Simulation summary

Ta at an Zr site in a-Zr41Si11N48 (average over sites) was studied in DFT-r2SCAN (remark: not checked against measurements; a learned potential made the glass; sites were chosen for an easy hop of the host's atom), where its binding energy to a neighbouring Zr vacancy (positive if they attract) equals 0.02 eV.